First-principles data

Q: What does PBE+D4 give for ordered Rb0.5Na0.5LiO (Pmn2_1, No. 31) (+2.4% strain applied along the [001] axis)?
A: The calculated band gap is 1.6 eV.

Task: estimate the r2SCAN0 result for TaVO5 (P2/m, No. 10) (at 10 GPa).
Answer: calculated band gap 2.5 eV

Task: estimate the RPBE result for BeGeP2 (I-42d, No. 122) (-1.5% strain applied along the [001] axis).
Answer: calculated band gap 0.9 eV

Q: What does LDA (VWN) give for ordered PbS0.5Se0.25Te0.25 (Pm, No. 6) (+1.5% (100) biaxial strain)?
A: The calculated band gap is 0.2 eV.

Task: estimate the PBE result for CoIr2 (P-3m1) (+1% biaxial strain in the (0001) plane).
Answer: calculated band gap 0.0 eV

Q: What does WC give for Ru3Ni (P-6m2) (+3% biaxial strain in the (0001) plane, other dimensions held)?
A: The calculated band gap is 0.0 eV.

Q: What does rev-vdW-DF2 give for AlSe (C2/m, No. 12)?
A: The calculated band gap is 1.3 eV.

Q: What does LDA give for CdCaAsCl (P-6m2, No. 187)?
A: The calculated band gap is 0.0 eV.

Task: estimate the revPBE result for BeCd3S2Se2 (P3m1).
Answer: calculated band gap 0.9 eV

Q: What does LDA (VWN) give for Pt8Bi2Te (P4/mmm, No. 123) (at 1.5 GPa)?
A: The calculated band gap is 0.0 eV.

Q: What does HSE06@PBE give for α-cristobalite-like CO2 (P4_12_12, No. 92) (-1.2% (001) biaxial strain)?
A: The calculated band gap is 9.1 eV.

Task: estimate the PBEsol result for B1 CdO (at 16 GPa).
Answer: calculated band gap 0.0 eV
Experimentally, CdO (Fm-3m) has an optical gap of 2.29 eV (polycrystal, direct, Burstein-shifted, electron concentration 0.9 to 1.6e20 cm-3, photocurrent quantum yield spectra).

Q: What does HSE06@PBE give for GeSi3O8 (Pmmm) (+2.4% biaxial strain in the (001) plane)?
A: The calculated band gap is 5.3 eV.

Task: estimate the LDA+SOC result for Ga3P2As (P3m1, No. 156).
Answer: calculated band gap 1.0 eV

Task: estimate the PBEsol0 result for TiSiO4 (C2, No. 5).
Answer: calculated band gap 6.2 eV

Task: estimate the r2SCAN result for Ta3Ti (Cmmm).
Answer: calculated band gap 0.0 eV